DFT results

With ωB97M-V/SMD//B3LYP-D4, we obtain for the second intermediate in the aqueous cleavage of the Si-H bond of Si(OH)3-H by NH2O⁻ (3 further explicit waters, etchant at 1 mol/L, associative path; at this point: with the bond broken and a new group on the center) an intrinsic atomic orbital partial charge on the central silicon atom of 1.93 e and a leaving H atom charge (IAO) of -0.53 e.
Calculations on the intermediate in the aqueous cleavage of the Si-Si bond of Si(OH)3-Si(GeH3)3 (a cluster model of SiGe) by water (3 further explicit waters, in pure water, direct path with no adduct; at this point: with the bond broken and a new group on the center) with ωB97M-V/SMD//B3LYP-D4 yield an intrinsic atomic orbital partial charge on the central silicon atom of 1.96 e and a leaving Si atom charge (IAO) of -0.40 e.